Calculated properties

At the BLYP level, hexagonal VSi₂(0001) surface (6.3 Å film) (remark: doubtful: it includes the strain energy of another functional's geometry) shows a surface energy per unit area of 1.45 J m⁻².
At the rev-vdW-DF2 level, a neutral Pb vacancy (V_{Pb}) (site 2 of 4) in SnPb₄S₃Te₂ in Cm (30-atom cell, from the pure elements) shows a defect formation energy of 2.01 eV.
At the DFT-PBE level, a neutral C self-interstitial (Cᵢ) in Ti₄CN₃ in P4/mmm (32-atom cell) shows a displacement d_max of the most displaced host atom of 1.292 Å.
At the DFT-PBEsol level, C at the N position (C_{N}) in spinel Ge₃N₄ (1 in 16) shows an a of 8.258 Å, a ⟨dNN⟩ (dopant site, 4-fold coordination) of 1.988 Å and a per-atom volume change ΔV/V0 of 0.973 %.